Simulation summary

| Crystal | Space group | Case | Functional | Remark | Result |
|---|---|---|---|---|---|
| trinickel silicide | Pm-3m | Ni-site K | optB86b-vdW on r²SCAN geometries | not checked against measurements | dissolution energy of K with elemental bulk K and Ni as reference states 6.29 eV |
| tantalum mononitride | P-62m | S trapped at a vacancy of N, S with 5 Ta and 2 N neighbors, including N vacancy formation, chemical potentials from gaseous S2 for S and the pure element for N | r²SCAN+rVV10 on rescaled r²SCAN geometries | not checked against measurements | solution energy without ZPE correction 3.56 eV; heat of solution with the ZPE correction calculated in r2SCAN 3.62 eV |
| titanium monocarbide | Fm-3m | O at an interstitial site, most stable configuration, O on the site of a displaced C atom, 6 Ti and 1 C neighboring O, host C left off lattice positions, relative to O2 gas | RPBE on rescaled r²SCAN geometries | not checked against measurements | solution energy without ZPE correction -0.76 eV; heat of solution with the ZPE correction calculated in r2SCAN -0.73 eV |
| Ti2AlN | P63/mmc | C trapped at a vacancy of Al, C next to 3 Ti and 2 Al, including the vacancy's formation, C taken from CH4 with release of H2, removed Al referred to the pure element | r2SCAN | not checked against measurements; a site further from the vacancy may bind it more | solution energy without ZPE correction 5.13 eV; heat of solution with zero-point correction 4.53 eV |